First-principles data

Crystal & Symmetry & Theory & Result \\
\hline
V4AlC2Sb & #187 & r²SCAN & density of states at the Fermi level with spin-orbit coupling 0.58 per eV per atom \\
Au2VBr6 & #15 & r2SCAN+U+rVV10 & density of states at the Fermi level with spin-orbit coupling 0.34 per eV per atom \\
Pt2GaSi2 & #194 & r²SCAN & density of states at the Fermi level with spin-orbit coupling 0.28 per eV per atom \\
VRh2Pt & #38 & r²SCAN & density of states at the Fermi level with spin-orbit coupling 0.75 per eV per atom; spin-orbit-corrected cohesive energy E_coh 5.53 eV/atom \\
LaPd2SnAs & P4/nmm & r²SCAN & density of states at the Fermi level with spin-orbit coupling 0.57 per eV per atom \\
MoRhPt & I4mm & r²SCAN & density of states at the Fermi level with spin-orbit coupling 0.72 per eV per atom \\
WNiPd & Cmcm & r²SCAN & density of states at the Fermi level with spin-orbit coupling 0.61 per eV per atom \\
BaAu4Ga2Al & R-3m & r²SCAN & density of states at the Fermi level with spin-orbit coupling 0.30 per eV per atom \\
MgHfCo2 & #123 & r²SCAN & density of states at the Fermi level with spin-orbit coupling 0.29 per eV per atom; spin-orbit-corrected cohesive energy E_coh 4.41 eV/atom \\
AlTa3N4 & Pm-3m & r²SCAN & density of states at the Fermi level with spin-orbit coupling 0.43 per eV per atom; spin-orbit-corrected cohesive energy E_coh 6.51 eV/atom \\
SrY2Au2 & #127 & r²SCAN & density of states at the Fermi level with spin-orbit coupling 0.88 per eV per atom \\
LaMg2PtAu & #107 & r²SCAN & density of states at the Fermi level with spin-orbit coupling 0.54 per eV per atom \\
Y2TiPt3Al4 & P-4m2 & r²SCAN & density of states at the Fermi level with spin-orbit coupling 0.67 per eV per atom; spin-orbit-corrected cohesive energy E_coh 5.26 eV/atom \\
Ca6IrAg5 & #65 & r²SCAN & density of states at the Fermi level with spin-orbit coupling 0.62 per eV per atom \\
Ac3Os2O10 & #12 & r²SCAN & density of states at the Fermi level with spin-orbit coupling 0.29 per eV per atom \\
Y2Ir3Ga & #194 & r²SCAN & density of states at the Fermi level with spin-orbit coupling 0.51 per eV per atom \\
Sc3Hf2In3 & #71 & r²SCAN & density of states at the Fermi level with spin-orbit coupling 0.63 per eV per atom \\
ordered W0.25Mo0.75 & #223 & r²SCAN & density of states at the Fermi level with spin-orbit coupling 0.45 per eV per atom \\
Na3Ce2PaS6 & #12 & r²SCAN & density of states at the Fermi level with spin-orbit coupling 0.72 per eV per atom \\
Sr2AuZn3 & #69 & r²SCAN & density of states at the Fermi level with spin-orbit coupling 0.59 per eV per atom \\
BaAu & Pnma & r²SCAN & density of states at the Fermi level with spin-orbit coupling 0.59 per eV per atom \\
Ca2Pt4Al3Si & #115 & r²SCAN & density of states at the Fermi level with spin-orbit coupling 0.47 per eV per atom; spin-orbit-corrected cohesive energy E_coh 5.07 eV/atom \\
Hf2ZrIr2In3 & #38 & r²SCAN & density of states at the Fermi level with spin-orbit coupling 0.32 per eV per atom \\
HfZr5 & P-62m & r²SCAN & density of states at the Fermi level with spin-orbit coupling 0.76 per eV per atom; spin-orbit-corrected cohesive energy E_coh 5.65 eV/atom \\
Np2Mo3Si4 & #14 & r²SCAN & density of states at the Fermi level with spin-orbit coupling 0.55 per eV per atom \\
Sc4GaTe & #62 & r²SCAN & density of states at the Fermi level with spin-orbit coupling 0.62 per eV per atom \\
YbPd2Si & #62 & r²SCAN & density of states at the Fermi level with spin-orbit coupling 1.71 per eV per atom \\
ordered Hf0.5Ti0.5Ni2 & #216 & r²SCAN & density of states at the Fermi level with spin-orbit coupling 0.80 per eV per atom; spin-orbit-corrected cohesive energy E_coh 5.23 eV/atom \\
TiIrPdCu & F-43m & r²SCAN & density of states at the Fermi level with spin-orbit coupling 0.27 per eV per atom \\
Pd6AuIn5 & Immm & r²SCAN & density of states at the Fermi level with spin-orbit coupling 0.34 per eV per atom \\
Yb2CoIrO6 & C2/m & r2SCAN+U & density of states at the Fermi level with spin-orbit coupling 0.75 per eV per atom \\
CdPtSn2O6 & #65 & r²SCAN & density of states at the Fermi level with spin-orbit coupling 0.08 per eV per atom \\